Simulation summary

Crystal  Space group  Case  Functional  Remark  Result
rhombohedral ZnPt₂RhSc₄  R-3m, rhombohedral  (10-10) surface, thickness t = 6.6 Å  HSE12s  -  N(E) within ~0.2 eV of E_F 0.541 states/eV per atom
tetragonal Cu₂CaGeS₄  I-42m, tetragonal  Cl incorporated on the S sublattice, 1 out of 16  HSE  doubtful: it includes the strain energy of another functional's geometry  energy of substitution 0.69 eV
Mg2Ir5CuB2  P4/mbm  Pt substituting for Ir (4-fold site), 1 in 20  r²SCAN  -  a-axis length 9.354 Å; lattice parameter c 2.915 Å; average distance from the dopant site to its 4 nearest neighbors 2.282 Å; volumetric strain based on volume per atom 0.250 %
tetragonal FeRu₂HfC  P4/mmm, tetragonal  neutral missing Hf atom, supercell size: 30 atoms  HSE  -  N(E) within ~0.4 eV of E_F 0.303 states/eV per atom; spin polarisation of the electronic states near the Fermi level -35.76 %; net spin magnetisation per cell 16.21 μ_B; maximum atom-resolved spin moment 2.545 μ_B
tetragonal AuPdTi  I4mm, tetragonal  -  MVS  -  N(E) within ~0.2 eV of E_F 0.531 states/eV per atom; mean Fermi speed 3.500 10⁵ m/s
orthorhombic GaZnBa  Pnma, orthorhombic  -  vdW-DF2  -  N(E) within ~0.4 eV of E_F 0.671 states/eV per atom
AcBr2I  Cmcm  -  HISS  -  calculated E_gap 4.13 eV
rhombohedral NiPtCoFe  R3m, rhombohedral  -  r²SCAN  without LO-TO splitting  maximum zone-center phonon frequency (no LO-TO splitting) 255 1/cm
NbIn  I4/mmm  -  GGA-PBEsol  -  N(E) within ~0.4 eV of E_F 0.628 states/eV per atom
Mn3Co2  -  (001) film, about 9 Å thick ({11-21} on the underlying hexagonal axes), with Ir for the outermost Co  BEEF-vdW  doubtful  N(E) within ~0.2 eV of E_F 1.247 states/eV per atom; spin polarisation of the electronic states near the Fermi level 2.87 %; maximum atom-resolved spin moment 3.213 μ_B
A-type holmium oxide  -  (0001) surface, thickness t = 11.5 Å  GGA-PBEsol  not the ground state; doubtful: the run may have ended in a false, metastable or unconverged electronic or spin state  E_vac − E_VBM 4.94 eV
triclinic Ru₂La₅  P-1, triclinic  Ir incorporated on the Ru sublattice, 1 out of 8  HSE  -  energy of substitution -1.06 eV
cubic AgAuCaSr  F-43m, cubic  -  MACE-MPA-0 (machine-learned potential)  -  v_L (polycrystal) 2.782 km s⁻¹; transverse acoustic velocity v_T in polycrystalline form 1.441 km s⁻¹; θ_D from elastic constants 159.4 K
hexagonal IrBa₃C₃N₃  P6₃/m, hexagonal  (0001) surface, thickness t = 11.4 Å  HSE  doubtful: it includes the strain energy of another functional's geometry  γ_surf 0.55 J/m2
monoclinic AlWO₄  C2/m, monoclinic  -  DD-PBE0  -  calculated maximum bandgap in the neighbourhood of the Fermi energy 2.616 eV; calculated HOMO-LUMO gap 2.616 eV
tetragonal BeCa₂N₂  I4/mmm, tetragonal  (1 0 0) surface, thickness t = 7.0 Å  PBEsol+D3(BJ)  doubtful: it includes the strain energy of another functional's geometry  γ_surf 1.74 J/m2